DFT results

## PtSn₂TiS₈ in P3̄m1, No. 164, In_Sn, on 1 of 6 sublattice sites
LDA results
remark: doubtful: it includes the strain energy of another functional's geometry
energy of substitution: 0.37 eV

## Al₂Ga₃P₄Sb in Imm2, No. 44
HSE results
unit cell dimension a: 3.963 angstrom
b lattice parameter: 3.965 angstrom
lattice constant c: 28.00 angstrom

## MoW₆Ta in P4/mmm, No. 123, Hf_Ta, on 1 of 4 sublattice sites
GGA-PBEsol results
average DOS within approximately ±0.4 eV of the Fermi level: 0.420 states/eV per atom

## Sn₃CuSr₃ in P1̄, No. 2, Hᵢ⁰, 28-atom supercell, referenced to the pure elements
GGA-PBEsol results
formation energy: -0.09 eV

## Ni₂Ge in P6₃/mmc, No. 194, Mn_Ge, with 16.7% manganese
GGA-PBEsol results
unit cell dimension a: 3.983 angstrom
lattice constant c: 4.976 angstrom
doped-site bond distance d_avg, averaged over the 11 nearest neighbours: 2.514 angstrom
relative change in mean atomic volume: -0.191 %

## Fe5Al4Si in P4/mmm, (101) surface, 11.0 Å film
MACE-MPA-0 (machine-learned potential) results
surface energy per unit area: 2.22 J m-2

## Fe2Pt5Ni7 in P4/mmm
PBEsol+DMFT results
largest persistent d-electron local moment in the paramagnet: 2.559 μB
highest instantaneous on-site magnetic moment of the d electrons: 2.779 μB

## SnIr in P3̄m1, No. 164, vanadium substitutional on Sn, on 1 of 18 sublattice sites
GGA-PBEsol results
energy of substitution: 0.68 eV

## Ga₃VHf₄ in I4/mcm, No. 140
GGA-PBEsol results
C33: 226.3 GPa
C44: 41.87 GPa
isotropic Poisson ratio (VRH): 0.306
longitudinal wave velocity of the polycrystalline aggregate: 4.326 km/s
transverse sound velocity vt of the polycrystalline aggregate: 2.285 km/s
Debye characteristic temperature from elastic data: 292.3 K

## Cu₄MnZr in F4̄3m, No. 216
LDA results
cell volume per atom: 12.8 Å³ per atom

## delafossite YCuO2 in R-3m, (10-10) surface, 4.1 Å film
GGA-PBEsol results
average nearest-neighbour interatomic distance: 1.847 angstrom
film thickness t from the outermost nuclear positions: 2.821 angstrom
shortest interatomic distance: 1.716 angstrom

## Ga₃NiRh₂Hf₃ in P31m, No. 157
HSE results
average DOS within approximately ±0.4 eV of the Fermi level: 0.369 states/eV per atom

## MgCN₂, (112̄0)-oriented slab, thickness ~8 Å, Cd replacing the outermost Mg atoms
r²SCAN results
electron affinity: 2.22 eV

## ZnAgSc₄ in P4/mmm, No. 123, (101) surface, film thickness 9.4 Å
GGA-PBEsol results
average DOS within approximately ±0.2 eV of the Fermi level: 1.578 states/eV per atom

## NaCl-type ScS, Re_Sc, on 1 of 16 sublattice sites
r²SCAN results
average DOS within approximately ±0.4 eV of the Fermi level: 0.492 states/eV per atom

## Tl2HfSe3 in P21/m
HSE results
computed bandgap energy: 1.03 eV

## Sn₂GeSiO₈ in Imm2, No. 44, (010) surface, film thickness 9.7 Å
r²SCAN results
surface energy per unit area: 1.13 J m-2

## Sn₂Ni₈Sb in Immm, No. 71, (001) surface, film thickness 5.5 Å
LDA results
average DOS within approximately ±0.2 eV of the Fermi level: 0.852 states/eV per atom

## ZrTl₂S₃ in P2₁/m, No. 11, Sb_Zr, on 1 of 4 sublattice sites
HSE results
remark: doubtful: it includes the strain energy of another functional's geometry
energy of substitution: 5.18 eV

## zero-dimensional perovskite PbCs₄Br₆, Ga_Pb, on 1 of 4 sublattice sites
LDA results
total spin moment ms of the cell: 1 μB
largest atomic spin magnetic moment: 0.436 μB

## Mn2AsSb in P-6m2
GGA-PBEsol results
cell volume per atom: 16.8 Å³ per atom

## Sr2Pt4Si3 in I-4m2, (100) surface, 4.1 Å film
HSEsol results
average DOS within approximately ±0.2 eV of the Fermi level: 0.365 states/eV per atom

## Co₇Ti₄Ge₆ in Im3̄m, No. 229
r2SCAN+SOC results
average DOS within approximately ±0.4 eV of the Fermi level: 0.736 states/eV per atom

## Zn₁₀Ti₇ZrHf₂ in I4mm, No. 107
PET-OMat-S (machine-learned potential) results
transverse sound velocity vt of the polycrystalline aggregate: 2.556 km/s
Debye characteristic temperature from elastic data: 335.3 K

## KAgOsCl6 in P312
optB86b-vdW results
largest atomic spin magnetic moment: 1.345 μB

## CrNbCN in R3m, (11-20) surface, 4.6 Å film
r²SCAN results
magnetic moment: 0.72 μ_B/atom

## stannite CdCu₂SiTe₄, Se_Te, on 1 of 16 sublattice sites
LDA results
remark: doubtful: it includes the strain energy of another functional's geometry
energy of substitution: -0.34 eV

## Cd4HgZnTe6 in Cm, neutral Te vacancy (site 1 of 6), 36-atom cell
HSE results
average outward movement of the atoms coordinating the defect site: -0.267 angstrom
largest displacement magnitude among host-lattice atoms: 0.924 angstrom

## stannite SnHgCu₂Te₄, Au_Sn, on 1 of 4 sublattice sites
HSE results
computed E_LUMO − E_HOMO: 0.000 eV

## Pb3Sn2S3Se2 in I4mm, (110) surface, 8.9 Å film
GAM results
electron affinity: 3.28 eV

## GaNi₁₄Cr in P4/mmm, No. 123, Ga_Ni⁰ (site 2 of 5), supercell of 32 atoms
mBEEF results
average DOS within approximately ±0.4 eV of the Fermi level: 0.911 states/eV per atom
spin polarisation in the vicinity of the Fermi level: -34.89 %
total spin moment ms of the cell: 20.73 μB
largest atomic spin magnetic moment: 2.895 μB

## Hf2Cr3Mn in R-3m, neutral Cr vacancy, 24-atom cell, from the pure elements
GGA-PBEsol results
formation energy: 3.33 eV